Simulation summary

Al₂NP in No. 160 (-3% (0001) biaxial strain) was studied in PET-OMat-S (machine-learned potential), where its E(ε) − E(0) equals 17.73 meV/atom and its mean in-plane normal stress in the tension-positive convention equals -6.811 GPa.